First-principles data

Ni3Cu3Ge2Si in P-62m, hexagonal / r2SCAN meta-GGA / net magnetic moment μ 0.00 μB/atom
La8Sn3BiON2F in P2_1, monoclinic / r2SCAN meta-GGA / net magnetic moment μ 0.00 μB/atom
Fe7Co(1 1 1) in Im-3m, cubic / r2SCAN meta-GGA / specific surface energy 2.81 J/m²
Fe13Al4Si9 in P4/m / r2SCAN meta-GGA / cell volume per atom 10.5 Å³ per atom
Pb2BiTe4(0001) in R-3m, rhombohedral / r2SCAN+rVV10 / work function φ 5.62 eV
Sc5Zr5N4 in P-3m1, trigonal / r2SCAN meta-GGA / mass density 5.25 g/cm³ / decomposition energy (negative if stable) 33 meV per atom / cohesive energy (E_coh) 6.07 eV per atom / N(E_F) 0.47 per eV per atom
Lu2Mn2B7C(1 2 1) in Pmc2_1, orthorhombic / r2SCAN meta-GGA / specific surface energy 2.18 J/m²
Y2Ge3O9 in P6_3/m, hexagonal / r2SCAN meta-GGA / mass density 4.43 g/cm³ / decomposition energy (negative if stable) 103 meV per atom / cohesive energy (E_coh) 5.78 eV per atom
Ag2HgSnS4(1 0 3) in I-4, tetragonal / r2SCAN+rVV10 / specific surface energy 0.53 J/m²
NiTa2O6(1 1 0) in P4_2/mnm, tetragonal, slab: large / learned potential, on a structure that it relaxed and DFT didn't / OH adsorption energy E_ads by machine-learned force field (MLFF-optimised geometry, not re-optimised with DFT) 0.41 eV / NH3 adsorption energy E_ads by machine-learned force field (MLFF-optimised geometry, not re-optimised with DFT) -1.89 eV / OH adsorption energy minus NH3 adsorption energy from a machine learning potential on its own optimised structure without DFT reoptimisation 2.31 eV
Ba2NiPtO6 in Fm-3m, cubic / r2SCAN+U / mass density 7.90 g/cm³ / decomposition energy (negative if stable) 64 meV per atom / N(E_F) 0.37 per eV per atom
WReBe4(0001) in P6_3mc, hexagonal / r2SCAN meta-GGA / specific surface energy 3.12 J/m²
Hf2RuAu in P4/nmm / r2SCAN meta-GGA / mass density 15.04 g/cm³ / decomposition energy (negative if stable) 126 meV per atom / cohesive energy (E_coh) 6.21 eV per atom / N(E_F) 0.44 per eV per atom
Al2Ge2TeO10 in P42/mnm / r2SCAN+rVV10 / decomposition energy (negative if stable) 22 meV per atom
Se5S in P1 / r2SCAN+rVV10 / formation energy 0.04 eV per atom
CaFe2O4-type SrSc2O4 / r2SCAN meta-GGA / bulk modulus 155 GPa
Ba2Ga in Pnma, (102) surface / r2SCAN+rVV10 / specific surface energy 0.54 J/m²
Tm2Ge2O7 in Fd-3m / r2SCAN meta-GGA / formation energy -2.92 eV per atom
Ni12Pt12B in Fmmm / r2SCAN meta-GGA / net magnetic moment μ 0.57 μB/atom
Cs3Ta6Sn2Sb4 in C2/m, monoclinic / r2SCAN+rVV10 / formation energy -0.29 eV per atom
CrSnNbO6 in P4_2nm, tetragonal / r2SCAN meta-GGA / maximum local magnetic moment 2.41 μB / saturation magnetic polarisation J_s 0.00 T / energy change from FM to the most stable non-FM ordering -4 meV per magnetic atom
Mg38GeO40 in P1, triclinic / HSE06 hybrid DFT / theoretical energy gap 6.08 eV
BaZn3O4 in P3_121, trigonal / the study of doping limits (r2SCAN+rVV10, against HSE06's band edges) / E_C − E_F at the n-type doping limit -0.49 eV
Ni2Cu2Zn3Sn in I-42d, tetragonal / HSE06 hybrid DFT / formation energy -0.15 eV per atom
Mg3FeO4 in Pm-3m, cubic / r2SCAN meta-GGA (remark: the magnetic order is undecided) / maximum local magnetic moment 3.32 μB / saturation magnetic polarisation J_s 0.00 T
AlB12C6N10 in Amm2, orthorhombic / r2SCAN meta-GGA / shear elastic modulus 86 GPa / tensile modulus 208 GPa
Sc3Ti3N5 in R3m, rhombohedral / r2SCAN meta-GGA / net magnetic moment μ 0.00 μB/atom
Ti5RuSb2 in I4/mcm, tetragonal / r2SCAN meta-GGA / net magnetic moment μ 0.00 μB/atom
Os4ZnAl6Si in P4mm / r2SCAN meta-GGA / mass density 10.33 g/cm³ / cohesive energy (E_coh) 5.54 eV per atom
GaCrMo2O8 in Cm, monoclinic / r2SCAN+U / bulk modulus 177 GPa
Sc8Zr4Co2RuSnGe2 in Immm / r2SCAN meta-GGA / cell volume per atom 20.5 Å³ per atom
Gd3As5O12 in I-43m / r2SCAN meta-GGA (remark: the magnetic order is undecided) / net magnetic moment μ 0.35 μB/atom